First-principles data

Sn2CGe (space group Pm) (at 12 GPa) was studied in optB88-vdW, where its computed electronic band gap equals 0.0 eV.

Within HSE06, an ultrathin sheet of ScInSTe2 (-1% biaxial strain in its plane) is found to have a computed electronic band gap of 0.7 eV.

Sn3GeO8 (space group Cmmm, orthorhombic) was studied in GGA-PBE (remark: doubtful), where its computed electronic band gap equals 0.6 eV.

Within PBEsol0, lead-tin yellow type I (Pb2SnO4) (space group P42/mbc, tetragonal) (-2.4% biaxial strain in the (100) plane) is found to have a computed electronic band gap of 3.9 eV.